{"formula": "Al2ScN3", "sg": "I-4m2", "xc": "BEEF-vdW", "ΔHf [eV atom⁻¹]": -1.39}